SrLaRh2N2 (P-4m2) was studied in LDA, where its electronic density of states near the Fermi level (within about 0.4 eV) equals 0.396 states/eV per atom.